Simulation summary

Formula, System, Method, Remark, Binding energy (positive if bound) relative to interstitial F 6.3 Å into the amorphous InGaZnO4 (Fermi level at the VBM of amorphous InGaZnO4) [eV], Binding energy (positive if bound) relative to interstitial F 6.3 Å into the amorphous InGaZnO4 (Fermi level at mid-gap of amorphous InGaZnO4) [eV]
Ga-site Sn with added F close to the a-Al₂O₃/a-InGaZnO₄ interface, distance from interface 1 into the amorphous InGaZnO₄: 6.9 Å, HSE06, one site in one model; includes a wider rearrangement of the stack; not checked against measurements, 0.23, 0.23